r²SCAN predicts that amorphous Si-O-N (N/(N+O) = 0.12) (remark: a learned potential made the glass) has a static dielectric constant of 4.41.
r²SCAN gives amorphous SiYLaZrOx (Si:Y:La:Zr = 51:25:18:6) (remark: a learned potential made the glass) a static dielectric constant of 12.1.
r²SCAN predicts that amorphous Sb29Ge11Se60 (remark: a learned potential made the glass) has a static dielectric constant of 18.8.
r²SCAN gives amorphous Hf-Al-Si-O-N (cation ratio Hf:Al:Si = 90:5:5, N/(N+O) = 0.5) (remark: a learned potential made the glass) a static dielectric constant of 24.2.
r²SCAN gives amorphous SiBAlZrOx (Si:B:Al:Zr = 58:26:8:8) (remark: a learned potential made the glass) a static dielectric constant of 4.56.
r²SCAN gives amorphous LaTaHfPbOx (La:Ta:Hf:Pb = 50:24:21:5) (remark: a learned potential made the glass) a static dielectric constant of 23.1.
r²SCAN gives amorphous Zr50Nb40Bi10 oxide (remark: a learned potential made the glass) a static dielectric constant of 22.7.
r²SCAN gives amorphous B43Al32Si25 oxide (remark: a learned potential made the glass) a static dielectric constant of 4.57.